Calculated properties

## RbAl(SO4)2 (P-3m1)
r2SCAN results
energy above the ground-state hull: 35 meV/atom
E_coh per atom: 4.78 eV/atom
calculated density: 2.93 g/cm3